{"formula": "HfNb2Mo", "sg": "P4/mmm", "xc": "hybrid DFT (HSE06)", "calculated band gap [eV]": 0.0}